DFT results

formula	symmetry	case	method	remark	result
Sc3HfCd4	P4/mmm	on the lattice of Sc3HfZn4	PBEsol	-	Voigt–Reuss–Hill shear modulus 45.56 GPa; Young's modulus (Voigt–Reuss–Hill average) 125.0 GPa; c11 180.2 GPa; c12 151.6 GPa; c13 154.7 GPa; c33 176.3 GPa
Ba2Zr2S5	P4/mmm, no. 123	-	SevenNet-0 (machine-learned potential)	-	Voigt–Reuss–Hill shear modulus 20.91 GPa; Young's modulus (Voigt–Reuss–Hill average) 55.99 GPa; c11 133.9 GPa; c12 76.48 GPa; c13 38.42 GPa; c33 47.92 GPa
In6NSb5	Pmm2	-	PET-OMAD-S (machine-learned potential)	-	Voigt–Reuss–Hill shear modulus 18.37 GPa; Young's modulus (Voigt–Reuss–Hill average) 48.65 GPa; VRH Poisson's ratio 0.324; vL (polycrystal) 3.447 km/s; shear sound speed (polycrystalline) 1.758 km/s; Debye temperature derived from elastic moduli 187.6 K
RbCoO2	P6_3/mmc, no. 194	-	PET-OMat-S (machine-learned potential)	-	Voigt–Reuss–Hill shear modulus 85.04 GPa; Young's modulus (Voigt–Reuss–Hill average) 200.5 GPa; c11 257.2 GPa; c12 24.47 GPa; c13 25.01 GPa; c33 273.0 GPa
Rb2NaBi	P6_3/mmc, no. 194	on the lattice of K2NaBi	PET-MAD-S 1.6 (machine-learned potential)	-	Voigt–Reuss–Hill shear modulus 10.39 GPa; Young's modulus (Voigt–Reuss–Hill average) 25.79 GPa; c11 33.63 GPa; c12 8.98 GPa; c13 8.01 GPa; c33 32.13 GPa
LaAg4Al2	I4/mmm, no. 139	-	MACE-MPA-0 (machine-learned potential)	-	Voigt–Reuss–Hill shear modulus 24.33 GPa; Young's modulus (Voigt–Reuss–Hill average) 66.22 GPa; c11 106.0 GPa; c12 79.72 GPa; c13 44.21 GPa; c33 165.6 GPa
SrCF	C2/m, no. 12	-	PBEsol	-	Voigt–Reuss–Hill shear modulus 15.42 GPa; Young's modulus (Voigt–Reuss–Hill average) 42.42 GPa; VRH Poisson's ratio 0.376; vL (polycrystal) 4.518 km/s; shear sound speed (polycrystalline) 2.017 km/s
InAl3AsSb3	Pmm2, no. 25	-	MACE-MPA-0 (machine-learned potential)	-	Voigt–Reuss–Hill shear modulus 23.61 GPa; Young's modulus (Voigt–Reuss–Hill average) 61.58 GPa; VRH Poisson's ratio 0.304; empirically estimated Vickers hardness 3.565 GPa; vL (polycrystal) 4.325 km/s; shear sound speed (polycrystalline) 2.295 km/s
PtCuPS2	Cmc2_1, no. 36	-	MACE-MPA-0 (machine-learned potential)	-	Voigt–Reuss–Hill shear modulus 37.91 GPa; Young's modulus (Voigt–Reuss–Hill average) 102.8 GPa; VRH Poisson's ratio 0.356; vL (polycrystal) 4.951 km/s; shear sound speed (polycrystalline) 2.342 km/s; Debye temperature derived from elastic moduli 305.1 K
WCuAl	Imma	-	EAM (force field)	-	Voigt–Reuss–Hill shear modulus 59.32 GPa; Young's modulus (Voigt–Reuss–Hill average) 159.5 GPa; VRH Poisson's ratio 0.345; vL (polycrystal) 4.906 km/s; shear sound speed (polycrystalline) 2.389 km/s; Debye temperature derived from elastic moduli 326.9 K
WMo8	I4/mmm, no. 139	-	EAM (force field)	-	Voigt–Reuss–Hill shear modulus 126.9 GPa; Young's modulus (Voigt–Reuss–Hill average) 329.9 GPa; c11 464.1 GPa; c12 179.7 GPa; c13 179.7 GPa; c33 464.1 GPa
YAgAl	P-6m2	-	PET-OMat-S (machine-learned potential)	-	Voigt–Reuss–Hill shear modulus 39.23 GPa; Young's modulus (Voigt–Reuss–Hill average) 99.23 GPa; total-energy difference E − E_Imm2 21.91 meV/atom; VRH Poisson's ratio 0.265; vL (polycrystal) 4.657 km/s; shear sound speed (polycrystalline) 2.635 km/s
V6PdPt	Pm-3	-	SevenNet-l3i5 (machine-learned potential)	-	Voigt–Reuss–Hill shear modulus 45.47 GPa; Young's modulus (Voigt–Reuss–Hill average) 126.6 GPa; c11 256.1 GPa; c12 165.4 GPa; c44 45.56 GPa; VRH Poisson's ratio 0.392
Mn3NP	Cmcm, no. 63	-	r2SCAN	doubtful	Voigt–Reuss–Hill shear modulus 82.70 GPa; Young's modulus (Voigt–Reuss–Hill average) 201.1 GPa; VRH Poisson's ratio 0.216; vL (polycrystal) 5.978 km/s; shear sound speed (polycrystalline) 3.599 km/s; Debye temperature derived from elastic moduli 534.2 K
Al3SbO7	R3m, no. 160	-	MACE-MPA-0 (machine-learned potential)	-	Voigt–Reuss–Hill shear modulus 69.39 GPa; Young's modulus (Voigt–Reuss–Hill average) 176.9 GPa; c11 241.0 GPa; c12 102.6 GPa; c13 83.48 GPa; c33 176.0 GPa
NbZrInAl	P4mm	-	PET-OMAD-S (machine-learned potential)	-	Voigt–Reuss–Hill shear modulus 42.41 GPa; Young's modulus (Voigt–Reuss–Hill average) 113.6 GPa; c11 196.8 GPa; c12 57.96 GPa; c13 97.87 GPa; c33 157.5 GPa
Ca8Te3SeF8	C2/m, no. 12	-	SevenNet-0 (machine-learned potential)	-	Voigt–Reuss–Hill shear modulus 14.70 GPa; Young's modulus (Voigt–Reuss–Hill average) 39.85 GPa; VRH Poisson's ratio 0.356; vL (polycrystal) 4.074 km/s; shear sound speed (polycrystalline) 1.929 km/s; Debye temperature derived from elastic moduli 239.5 K
KScSeTe	R3m	-	PET-MAD-S 1.6 (machine-learned potential)	-	Voigt–Reuss–Hill shear modulus 20.24 GPa; Young's modulus (Voigt–Reuss–Hill average) 49.34 GPa; c11 75.09 GPa; c12 19.03 GPa; c13 19.61 GPa; c33 27.59 GPa
KIrSe2	P-3m1	on the lattice of KIrS2	GAM	-	Voigt–Reuss–Hill shear modulus 42.01 GPa; Young's modulus (Voigt–Reuss–Hill average) 111.1 GPa; c11 170.5 GPa; c12 91.65 GPa; c13 72.63 GPa
MoCo5	Cmmm, no. 65	-	SevenNet-0 (machine-learned potential)	-	Voigt–Reuss–Hill shear modulus 64.31 GPa; Young's modulus (Voigt–Reuss–Hill average) 176.7 GPa; VRH Poisson's ratio 0.374; vL (polycrystal) 5.806 km/s; shear sound speed (polycrystalline) 2.608 km/s; Debye temperature derived from elastic moduli 388.8 K
Mg2HgZn2Te5	I-4m2, no. 119	-	PBEsol	-	Voigt–Reuss–Hill shear modulus 15.79 GPa; Young's modulus (Voigt–Reuss–Hill average) 42.15 GPa; c11 68.51 GPa; c12 22.76 GPa; c13 35.83 GPa
MnGaB	Cmmm, no. 65	-	MACE-MPA-0 (machine-learned potential)	-	Voigt–Reuss–Hill shear modulus 84.80 GPa; Young's modulus (Voigt–Reuss–Hill average) 216.0 GPa; VRH Poisson's ratio 0.274; vL (polycrystal) 6.330 km/s; shear sound speed (polycrystalline) 3.534 km/s; Debye temperature derived from elastic moduli 526.0 K
MgCu2TiO4	I-4, no. 82	-	MACE-MPA-0 (machine-learned potential)	-	Voigt–Reuss–Hill shear modulus 28.27 GPa; Young's modulus (Voigt–Reuss–Hill average) 77.98 GPa; c11 123.0 GPa; c12 95.60 GPa; c13 96.06 GPa; c33 155.5 GPa
Cu3PS4	P-43m	-	vdW-DF-cx	-	Voigt–Reuss–Hill shear modulus 28.34 GPa; Young's modulus (Voigt–Reuss–Hill average) 76.45 GPa; c11 107.1 GPa; c12 72.91 GPa; c44 39.77 GPa; VRH Poisson's ratio 0.349